At the r2SCAN+U level, magnesium vanadium oxide (Mg3VO4) [#13] (T = 600 K) shows an a-axis phonon thermal conductivity κ_ph of 11 W/mK, a lattice thermal conductivity along [010] of 9.0 W/mK and a phonon thermal conductivity parallel to c of 12 W/mK.
According to r2SCAN+rVV10, lanthanum indium sulfide (La3In5S12) [#230] (T = 600 K) has a κ_lat of 1.5 W/mK, a lattice contribution to thermal conductivity in the isotopically pure limit of 1.5 W/mK, a polycrystalline lattice thermal conductivity (100 nm grain size) of 1.1 W/mK, a thermal diffusivity due to phonons of 0.92 mm²/s, an isochoric volumetric heat capacity of 1.63 MJ/(m³ K) and an anharmonic linewidth/frequency (heat-capacity-weighted, %) of 4.5.